r²SCAN+rVV10 gives HfZr2Se4S2 (P-3m1) a formation energy from the elements of -1.6 eV per atom. PBE gives beta-Bi2O3 a crystal density of 8.25 g/cc, an E_hull (compound itself excluded from the hull) of 16 meV/atom and an E_coh of 4.06 eV per atom. Experimentally, it has a density of 9.17 g/cm³ (β, metastable phase). Experimentally, Bi2O3 (P21/c) has a cohesive energy of 3.61 eV per atom (heats of formation). PBE gives Ta2WC (P63/mmc) a crystal density of 15.80 g/cc, an E_hull (compound itself excluded from the hull) of 255 meV/atom, an E_coh of 8.34 eV per atom and a total density of states (TDOS) at E_F of 0.67 per eV per atom. r2SCAN gives K2NiF4-type Sr2ZrO4 a magnetic moment per atom of 0.0 Bohr magnetons per atom. r2SCAN gives Sc2MoB4 (Imm2) a formation energy from the elements of -0.7 eV per atom. r²SCAN+U gives NiCoF6 (R-3) a maximum local moment m_max of 3.40 μ_B and a magnetic polarization J of 0.88 T. r2SCAN gives BaBiO(BO3) (C2/m) a volume per atom of 16 Å3/atom. r²SCAN+U+rVV10 gives rutile FeF2 (P42/mnm) a formation energy from the elements of -2.5 eV per atom. Experimentally, it has a formation enthalpy of -711.3 kJ/mol, or -2.457 eV/atom (298 K). r²SCAN+U predicts that Na2NiSiO4 (Pc) has a magnetic moment per atom of 0.0 Bohr magnetons per atom. r2SCAN gives Hf9Zr4Fe23 (Amm2) a magnetic moment per atom of 1.2 Bohr magnetons per atom. r2SCAN gives MnFeAs2 (C2/m) a formation energy from the elements of -0.2 eV per atom. PBE gives Li3Ni4Al9 (Pm-3m) a crystal density of 3.99 g/cc, an E_hull (compound itself excluded from the hull) of 64 meV/atom, an E_coh of 3.81 eV per atom and a total density of states (TDOS) at E_F of 0.18 per eV per atom.